First-principles data

r2SCAN+rVV10 gives Hg4BeIn2Te8 [I-4m2] a magnetization M of 0.00 μB per atom.
Boltzmann equation in r2SCAN gives CuPdS2 [Pmna] a mean fractional phonon linewidth ⟨Γ/ω⟩ at T = 300 K from r²SCAN of 0.8 %.
r2SCAN meta-GGA predicts that intermetallic Ba₃Ag₈ [No. 12] has a magnetization M of 0.00 μB per atom.
PBE0 gives the barium lanthanum oxide Ba₃La₄O₉ [No. 146] (remark: without LO-TO splitting) a top zone-centre optical mode of 601 1/cm.
r2SCAN+rVV10 predicts that yttrium orthoaluminate (YAlO₃) [No. 62] has a formation energy of -3.71 eV/atom. Measurements on it find a formation enthalpy of -1813.4 kJ/mol (perovskite, 298 K).
r2SCAN, for the best-conducting or the mean polarisation predicts that intermetallic ZrNi₃Ga₂ [No. 194] (remark: above a zero of ε1 at 1.43 eV that is too damped to count) has an E_pl of the lowest plasmon mode (best-conducting or average polarization) of 15.25 eV.
r2SCAN+rVV10 gives the (001) face of intermetallic Sc₂Mo [No. 129] a surface formation energy of 1.11 J m-2.
HSE06 hybrid DFT predicts that Cs₂SiP₂ [No. 72] has a magnetization M of 0.00 μB per atom.